Calculated properties

Task: estimate the result of a mean-field microkinetic model on r2SCAN+rVV10//rev-vdW-DF2 (worse than guessing on published processes) for thermal ALD of Ti5Si3 on Si/Ti-terminated Ti5Si3(0001) from Ti(N(CH3)2)2Cl2, then SiH3CH3 (doses: 10 Pa for 2 s then 100 Pa for 10 s, with 5 s purges) (remark: this model missed its lab check; growth from the precursor alone may be false; the model has no sink for the precursor's carbon, so any that stays limits growth; saturation is unsure, as dense layers rebuild the surface; no growth of Ti5Si3, with solid SiC favoured; that may be false, as this functional puts deposition too far uphill).
Answer: net growth per cycle (GPC) of Si at 300 °C 0.00 atoms/nm² and net growth per cycle (GPC) of Ti at 300 °C 0.00 atoms/nm²